Calculated properties

Calculations on the band of the bend of OH bonded to Si (mixed with the Si-O stretch of OH bonded to Si; motion of the slab's own bonds; the lower in wavenumber of 2 such; one mode per cell) at the reacting site before the step Hf-O-H* + ZnEt2 → Hf-O-ZnEt* + C2H6 (earlier: HfCl4 binds at O-H and loses Cl as HCl, then H2O replaces the grafted group's Cl with OH, releasing HCl (three times)) on OH-terminated α-cristobalite SiO$_{2}$(101) with 4.9 single Si-OH groups per nm² (1.6 nm² per periodic cell) with r²SCAN+rVV10 (remark: not checked against measurements) yield an absolute IR intensity A per cell (E-field perpendicular to the surface) of 81 km/mol.
With r²SCAN+rVV10, we obtain for the band of the symmetric N-H stretch of NH2 bonded to Si (4 modes per cell) at the reacting site before the step N-H* + HfCl4 → N-HfCl3* + HCl on Si(100)-(2×1):H,NH$_{2}$ (one of each per dimer, NH$_{2}$ at the same end of every dimer in a row) (1.2 nm² per periodic cell) (remark: not checked against measurements) an absolute IR intensity A per cell (E-field perpendicular to the surface) of 14 km/mol.
Calculations on the band of the wag of NH2 bonded to two Mo (mixed with the twist of NH2 bonded to two Mo; the lower in wavenumber of 2 such; one mode per cell) at the reacting site after the step N2H4 → NH2* + NH2* (N2H4 dissociates at its N-N bond) on Mo(110) with no preadsorbed species (1.1 nm² per periodic cell) with DFT-PBEsol (remark: not checked against measurements; the product may have lower forms) yield an absolute IR intensity A per cell (E-field perpendicular to the surface) of 0.0 km/mol.
Calculations on the band of the symmetric Si-C stretch of CH3 bonded to Si (one mode per cell) at the reacting site after the step N-H* + SiMe3(NMe2) → N-SiMe3* + HNMe2 on a-Si$_{3}$N$_{4}$ with NH$_{2}$ and NH surface densities of 4.3 and 4.3 nm⁻² (1.2 nm² per periodic cell) with DFT-PBEsol (remark: not checked against measurements; one small patch, and a learned potential made the glass; the product may have lower forms; less sure, as it couples to atoms that were held; rough, from few k-points) yield an in-plane IR intensity per cell (x + y) of 0.5 km/mol.